{"compound": "NaAg2", "space_group": "Fd-3m", "system": "+1% biaxial strain parallel to (001)", "method": "DFT (PBEsol)", "crystal density [g/cm^3]": 6.490, "average nearest-neighbor distance [angstrom]": 2.928, "shortest bond length from Na to its first coordination sphere [angstrom]": 3.234, "longest Na–neighbour distance in the first coordination sphere [angstrom]": 3.411, "out-of-plane strain normal to (001) [%]": -1.026}
{"compound": "VSc", "space_group": "Pm-3m", "method": "DFT (PBEsol)", "remark": "not the ground state", "crystal density [g/cm^3]": 4.256, "average nearest-neighbor distance [angstrom]": 2.897, "a-axis length [angstrom]": 3.345, "average of the 8 shortest interatomic distances from the Sc site [angstrom]": 2.897}
{"compound": "HfTiN2", "space_group": "R-3m", "method": "DFT (r2SCAN)", "crystal density [g/cm^3]": 9.973, "average nearest-neighbor distance [angstrom]": 2.188, "a-axis length [angstrom]": 3.117}
{"compound": "PtRuAgAl", "space_group": "F-43m", "method": "DFT (PBEsol)", "crystal density [g/cm^3]": 12.26, "average nearest-neighbor distance [angstrom]": 2.667, "a-axis length [angstrom]": 6.158, "average of the 12 shortest interatomic distances from the Pt site [angstrom]": 2.804}
{"compound": "HfWN", "space_group": "P3m1", "method": "DFT (PBEsol)", "crystal density [g/cm^3]": 15.55, "average nearest-neighbor distance [angstrom]": 2.150, "a-axis length [angstrom]": 3.111, "unit-cell edge length c [angstrom]": 4.794, "average of the 3 shortest interatomic distances from the W site [angstrom]": 2.125}
{"compound": "gallium phosphide", "system": "-1% biaxial strain parallel to (001)", "lab value": "unstrained GaP (F-43m): density 4.1297 g/cm³ (single crystal, 300 K)", "method": "DFT (PBEsol)", "crystal density [g/cm^3]": 4.207, "average nearest-neighbor distance [angstrom]": 2.346, "shortest bond length from P to its first coordination sphere [angstrom]": 2.346, "longest P–neighbour distance in the first coordination sphere [angstrom]": 2.346, "out-of-plane strain normal to (001) [%]": 0.862}
{"compound": "D019 Ti3In", "space_group": "P63/mmc", "lab value": "a = 5.89 Å (D0_19 (Ni3Sn type), 298 K, X-ray diffraction)", "method": "DFT (r2SCAN)", "crystal density [g/cm^3]": 5.968, "average nearest-neighbor distance [angstrom]": 2.928, "a-axis length [angstrom]": 5.899, "unit-cell edge length c [angstrom]": 4.771, "average of the 12 shortest interatomic distances from the In site [angstrom]": 2.944}
{"compound": "beta-HGaO2", "lab value": "HGaO2 (orthorhombic, Pnma): density 5.2 g/cm³", "method": "DFT (PBEsol)", "crystal density [g/cm^3]": 5.444, "average nearest-neighbor distance [angstrom]": 1.380, "a-axis length [angstrom]": 2.970, "unit-cell edge length b [angstrom]": 4.304, "unit-cell edge length c [angstrom]": 4.903, "average of the 6 shortest interatomic distances from the Ga site [angstrom]": 2.004}
{"compound": "Nb2TiC3", "space_group": "P-3m1", "method": "DFT (PBEsol)", "crystal density [g/cm^3]": 7.004, "average nearest-neighbor distance [angstrom]": 2.194, "a-axis length [angstrom]": 3.115, "unit-cell edge length c [angstrom]": 7.609, "average of the 6 shortest interatomic distances from the Nb site [angstrom]": 2.213}
{"compound": "TiAlCu2", "space_group": "P4mm", "method": "DFT (PBEsol)", "crystal density [g/cm^3]": 6.255, "average nearest-neighbor distance [angstrom]": 2.528, "a-axis length [angstrom]": 2.884, "unit-cell edge length c [angstrom]": 6.446, "average of the 10 shortest interatomic distances from the Al site [angstrom]": 2.698}
{"compound": "Ir2Sb", "space_group": "Fm-3m", "method": "DFT (PBEsol)", "crystal density [g/cm^3]": 15.56, "average nearest-neighbor distance [angstrom]": 2.598, "a-axis length [angstrom]": 6.001, "average of the 8 shortest interatomic distances from the Sb site [angstrom]": 2.598}
{"compound": "HfVN2", "space_group": "R3m", "method": "DFT (PBEsol)", "crystal density [g/cm^3]": 8.543, "average nearest-neighbor distance [angstrom]": 1.981, "a-axis length [angstrom]": 3.304, "unit-cell edge length c [angstrom]": 15.88, "average of the 4 shortest interatomic distances from the V site [angstrom]": 1.951}
{"compound": "magnesium silicide", "space_group": "Fm-3m", "system": "-0.8% biaxial strain parallel to (001)", "lab value": "unstrained Mg2Si (fluorite, Fm-3m): density 1.94 g/cm³ (293 K)", "method": "DFT (PBEsol)", "crystal density [g/cm^3]": 2.043, "average nearest-neighbor distance [angstrom]": 2.725, "shortest bond length from Si to its first coordination sphere [angstrom]": 2.725, "longest Si–neighbour distance in the first coordination sphere [angstrom]": 2.725, "out-of-plane strain normal to (001) [%]": 0.343}
{"compound": "chalcopyrite silver aluminum sulfide", "lab value": "density 3.94 g/cm³ (chalcopyrite), a = 5.707, c = 10.28 Å (chalcopyrite, 298 K)", "method": "DFT (PBEsol)", "crystal density [g/cm^3]": 3.995, "average nearest-neighbor distance [angstrom]": 2.324, "a-axis length [angstrom]": 5.627, "unit-cell edge length c [angstrom]": 10.45, "average of the 4 shortest interatomic distances from the Al site [angstrom]": 2.262}
{"compound": "zinc-blende ZnSe", "space_group": "F-43m", "system": "+2% biaxial strain in the (110) plane", "lab value": "unstrained ZnSe (cubic, F-43m): density 5.262 g/cm³ (single crystal, 298 K)", "method": "DFT (PBEsol)", "crystal density [g/cm^3]": 5.238, "average nearest-neighbor distance [angstrom]": 2.450, "shortest bond length from Se to its first coordination sphere [angstrom]": 2.450, "longest Se–neighbour distance in the first coordination sphere [angstrom]": 2.468, "out-of-plane strain normal to (110) [%]": -1.419}
{"compound": "ScInAl2N4", "space_group": "P4mm", "method": "DFT (PBEsol)", "crystal density [g/cm^3]": 5.437, "average nearest-neighbor distance [angstrom]": 2.015, "a-axis length [angstrom]": 3.099, "unit-cell edge length c [angstrom]": 8.581, "average of the 6 shortest interatomic distances from the In site [angstrom]": 2.235}
{"compound": "Ga3P2N", "space_group": "P3m1", "method": "DFT (PBEsol)", "crystal density [g/cm^3]": 4.616, "average nearest-neighbor distance [angstrom]": 2.153, "a-axis length [angstrom]": 3.637, "unit-cell edge length c [angstrom]": 8.952, "average of the 4 shortest interatomic distances from the N site [angstrom]": 2.112}
{"compound": "L12 scandium trialuminide", "lab value": "density 3.032 g/cm³ (X-ray density), a = 4.104 Å (cubic)", "method": "DFT (PBEsol)", "crystal density [g/cm^3]": 3.094, "average nearest-neighbor distance [angstrom]": 2.880, "a-axis length [angstrom]": 4.073, "average of the 12 shortest interatomic distances from the Sc site [angstrom]": 2.880}
{"compound": "zinc-blende gallium nitride", "lab value": "density 6.095 g/cm³ (zincblende), a = 4.49 Å (zincblende)", "method": "DFT (PBEsol)", "crystal density [g/cm^3]": 6.117, "average nearest-neighbor distance [angstrom]": 1.947, "a-axis length [angstrom]": 4.497, "average of the 4 shortest interatomic distances from the N site [angstrom]": 1.947}
{"compound": "Heusler ScCu2In", "space_group": "Fm-3m", "lab value": "a = 6.362 Å (MnCu2Al type)", "method": "DFT (PBEsol)", "crystal density [g/cm^3]": 7.542, "average nearest-neighbor distance [angstrom]": 2.737, "a-axis length [angstrom]": 6.322, "average of the 8 shortest interatomic distances from the Sc site [angstrom]": 2.737}
{"compound": "fluorite-type cobalt disilicide", "space_group": "Fm-3m", "system": "+0.75% [001] uniaxial strain", "lab value": "unstrained CoSi2 (cubic, Fm-3m): density 4.9 g/cm³ (298 K)", "method": "DFT (PBEsol)", "crystal density [g/cm^3]": 5.091, "average nearest-neighbor distance [angstrom]": 2.302, "shortest bond length from Si to its first coordination sphere [angstrom]": 2.302, "longest Si–neighbour distance in the first coordination sphere [angstrom]": 2.302, "average lateral strain [%]": -0.282}
{"compound": "cadmium telluride", "system": "+3.6% biaxial strain parallel to (001)", "lab value": "unstrained CdTe (F-43m): density 5.86 g/cm³ (300 K)", "method": "DFT (PBEsol)", "crystal density [g/cm^3]": 5.692, "average nearest-neighbor distance [angstrom]": 2.838, "shortest bond length from Te to its first coordination sphere [angstrom]": 2.838, "longest Te–neighbour distance in the first coordination sphere [angstrom]": 2.838, "out-of-plane strain normal to (001) [%]": -5.040}
{"compound": "CsCl-type CaPd", "space_group": "Pm-3m", "lab value": "a = 3.518 Å (cP2)", "method": "DFT (PBEsol)", "crystal density [g/cm^3]": 5.830, "average nearest-neighbor distance [angstrom]": 3.004, "a-axis length [angstrom]": 3.468, "average of the 8 shortest interatomic distances from the Ca site [angstrom]": 3.004}
{"compound": "half-Heusler NbCoSb", "space_group": "F-43m", "lab value": "density 8.866 g/cm³ (half-Heusler, polycrystal, from lattice constant, hot pressed at 1100 C, X-ray density), a = 5.897 Å (half-Heusler, JCPDS reference card, X-ray diffraction)", "method": "DFT (PBEsol)", "crystal density [g/cm^3]": 8.853, "average nearest-neighbor distance [angstrom]": 2.554, "a-axis length [angstrom]": 5.899, "average of the 4 shortest interatomic distances from the Nb site [angstrom]": 2.554}